Calculated properties

Q: What does B3LYP-D4/C-PCM give for the transition state in the aqueous cleavage of Zr-O in the Zr(OH)$_{3}$-OZr(OH)$_{3}$ model cluster of ZrO$_{2}$ by the OH⁻ ion (1 further explicit water, etchant at 1 mol/L, hydrolysis; at this point: Zr-O breaks)?
A: The r(Zr–O_leaving) is 3.259 angstrom and the magnitude of the imaginary wavenumber is 77 cm⁻¹.

Task: estimate the rev-vdW-DF2 result for the band of the antisymmetric Si-C stretch of CH3 bonded to Si (mixed with the rock of CH3 bonded to Si; 2 modes per cell) at the reacting site after the step SiMe3(NMe2) → SiMe3* + NMe2* on bare Al(111) surface (simulation cell of 1.1 nm²) (remark: such values missed their lab check in r2SCAN+rVV10; the product may have lower forms).
Answer: intensity-weighted ⟨ν̃_harm⟩ 661 cm⁻¹

Q: What does harmonic transition-state theory on optB88-vdW//rev-vdW-DF2 give for the reaction SiH2Cl2* → SiH2Cl* + Cl* on Si-terminated TaSi2(10-12) precovered with 7.9 Br per nm² (1.53 nm² cell) (remark: the same calculation in rev-vdW-DF2 missed its lab check on clean surfaces' barriers; the surface itself rearranges; the layer rearranges into a lower form than its reference; the layer rearranges into a higher form than its reference, and a lower one may exist; an adsorbed state may be short-lived; the layer has a lower arrangement that the search missed; may include a further rebuilding of the surface; only an estimate, as no saddle converged)?
A: The log10 of the reverse rate constant in s⁻¹ at 300 °C, per site at unit coverages is -3.0.

Task: estimate the r2SCAN result for an O atom (bonded to 2 In and 2 Ga; to 2 In and 1 Ga without the defect; 3.81 Å from the defect) at interstitial H (charge -1; as a hydroxyl; nearest metals In at 2.4 Å, In at 2.7 Å, In at 2.7 Å, In at 3.0 Å and Ga at 3.2 Å) in amorphous In-Ga-Zn oxide (In:Ga:Zn = 3:1:1) (remark: not checked against measurements; a learned potential made the glass; the structure isn't a minimum in HSE06; it may ionize in a larger cell; metals trap two of the electrons, and in HSE06 such forms are almost never as stable as charge +1; without the cell's charged background, about 0.2 eV higher per unit of positive charge; with the core hole its sign may differ).
Answer: initial-state O 1s core-level binding energy shift relative to the O average in the defect-free film -0.16 eV and initial-state O 1s core-level shift (CLS) from the same atom's binding energy in the pristine structure 0.18 eV

Q: What does rev-vdW-DF2 give for R-stacked bilayer MoS$_{2}$ sliding from the AbA BcB to the AbA CaC configuration (biaxial strain ε = +4%, site order: bottom to top, uppercase = anion) (remark: not checked against measurements; this method probably binds layers somewhat too strongly)?
A: The interlayer cohesive energy is 22.06 meV/Å², the interlayer sliding barrier is 18.83 meV per unit cell and the barrier height per unit area along the sliding path is 2.009 meV/Å².

Task: estimate the optB88-vdW//rev-vdW-DF2 result for Mo((CH3)3CN)2 adsorbed on Mo/Si-terminated tetragonal MoSi2(110) (remark: the same calculation in rev-vdW-DF2 missed its lab check).
Answer: ΔE$_{form}$ (ref. Mo(s), CH$_{4}$(g), NH$_{3}$(g), H$_{2}$(g)) 3.75 eV

Q: What does HSE06 on r2SCAN geometries give for an O atom (bonded to 4 In; 2.92 Å from the defect) at interstitial H (charge -1; as a hydroxyl; nearest metals In at 2.4 Å, In at 2.5 Å, In at 2.7 Å, In at 2.9 Å and In at 2.9 Å) in a-In$_{2}$O$_{3}$ (remark: such values missed their lab check; a learned potential made the glass; it may ionize in a larger cell; metals trap two of the electrons, and in HSE06 such forms are almost never as stable as charge +1; includes a lasting rearrangement of the glass)?
A: The NQCC C_Q for ¹⁷O is -1.07 MHz.

Q: What does HSE06 on r2SCAN geometries give for an O atom (bonded to 2 Ga and 1 Zn at 1.84 to 2.02 Å) in amorphous oxide of Ga and Zn in the atomic ratio 1:2 (quenched, defect-free, sample ID 6) (remark: such values missed their lab check; a learned potential made the glass)?
A: The NQCC C_Q for ¹⁷O is 4.51 MHz.

Q: What does PBEsol on HSE06 geometries give for Mg on the B site complexed with Mg on the B site (Mg$_{\mathrm{B}}$–Mg$_{\mathrm{B}}$) in h-boron nitride (at the measured lattice, charge -1, spin 1/2, about C1 symmetry, nucleus: N with 3 B at 1.42 to 1.47 Å, 2.45 Å from the atom with the most spin) (remark: this charge is never the stable one)?
A: The ¹⁴N Fermi contact hyperfine constant is 7.37 MHz, the nitrogen-14 anisotropic hyperfine parameter (A∥ − a)/2 is 2.11 MHz, the ¹⁴N nuclear quadrupole coupling constant is 0.39 MHz and the net spin within the atom's Voronoi cell is 0.031 electrons.

Q: What does rev-vdW-DF2 give for the band of the in-plane vibration of H bonded to three Ru (2 modes per cell) at the reacting site after the step RuCp2 → C10H9Ru* + H* (RuCp2 dissociates at a C-H bond of a ring) on bare Ru(0001) surface (simulation cell of 1.0 nm²) (remark: not checked against measurements; the product may have lower forms)?
A: The infrared band strength per cell for out-of-plane polarisation is 0.3 km/mol.

Task: estimate the binary-encounter-Bethe (BEB) theory on G0W0 levels//ωB97X-D3(BJ) result for gaseous B(AsH3) (name: (arsine)boron) (remark: not checked against measurements).
Answer: energy of the electron-impact ionisation cross-section maximum 55 eV

Q: What does BEEF-vdW on rev-vdW-DF2 geometries give for an ordered monolayer of the carboxylic acid C11H5F17O2 (R-COOH → RCOO* + ½ H2, R = 1H,1H,2H,2H-perfluorodecyl) on bare (100) surface of ZrN (grafting density 3.18 molecules/nm², 2 per simulation cell) (remark: this kind of calculation missed its lab check; such changes were mostly too negative)?
A: The Φ$_{coated}$ − Φ$_{uncoated}$ is 1.24 eV.

Q: What does HSE06 give for F on O's site next to Ti on Mg's site in MgO in Fm-3m (in its lowest form at each charge) (remark: not checked against measurements)?
A: The (+/0) donor level above the valence band is 6.23 eV, the dε(+1/0)/dP, referenced to the VBM is 17 meV/GPa and the shift per unit pressure of the (+1/0) trap depth measured from the conduction band edge, E$_{C}$ − E$_{T}$ is 47 meV/GPa.

Task: estimate the PBEsol ΔSCF on r2SCAN+rVV10 geometries result for an F atom (in F3Si; bonded to Si, and to Ti of the surface) of reacted SiF4 (split into F3Si (on O and Ti) and F (on Ti)) on clean (101)-oriented anatase-type TiO$_{2}$ surface (surface concentration Γ = 0.86 nm⁻²) (remark: its lab check passed, but had no case like this; other products may be lower).
Answer: F 1s BE (vs. E$_{vac}$ of the adsorbate-free surface, one-point calibration to experiment) 692.61 eV

Task: estimate the HISS result for a near-interfacial V_O center in the SiO$_{2}$ (amorphous)/β-Ga$_{2}$O$_{3}$(-201) stack (5.7 Å into the amorphous SiO2 from interface 1, at a site bonded to 2 Si, Fermi level at the VBM of β-Ga2O3, against O2 molecules) (remark: one site in one model; not checked against measurements).
Answer: ΔE$_{f}$, charge state +1 4.39 eV and ΔE$_{f}$, charge state 0 5.89 eV

Q: What does r2SCAN+rVV10 give for the removal of one surface atom as ZrCl4(g) on hydroxyl-terminated monoclinic-phase ZrO$_{2}$(001) carrying 7.5 bridging OH groups per nm², after 5.6 OH groups per nm² were each replaced by one Cl (cell area 1.07 nm²) (remark: not checked against measurements; an upper bound)?
A: The energy of removal at the most favourable site found, using surface ligands where any are needed is 3.96 eV.